First-principles data

crystal & space group & case & theory & result \\
\hline
Heusler TaCo2Al & - & Pd at the Ta position, 1 in 8 & HSE06 & density of states N(E) averaged over approximately E_F ± 0.4 eV 0.223 states/eV per atom; spin polarization ratio near the Fermi energy 34.27 %; total spin moment per cell 17 μ_B; largest local magnetic moment (spin contribution) 1.458 μ_B \\
Pt5S2Se3Te5 & P3m1 & P substituting for Te (site 4 of 5), 1 in 15 & optB88-vdW & density of states N(E) averaged over approximately E_F ± 0.4 eV 0.295 states/eV per atom \\